Q: What does r²SCAN give for Cd3In2GaP3Se3 in Cm (+1.6% biaxial strain in the (010) plane)?
A: The cell volume per atom is 26.6 Å³ per atom.

Q: What does GGA-PBEsol give for cuprite dicopper oxide (uniaxial strain ∥ [110]: +3%)?
A: The lowest ω_opt(Γ) (< 0 if imaginary) is 65.76 cm^-1.

Task: estimate the GGA-PBEsol result for Al7PAs6 in R3m.
Answer: B0 74 GPa

Q: What does HSE give for MgAg2Sr2O2Se2 in I4/mmm?
A: The computed E_gap is 1.93 eV.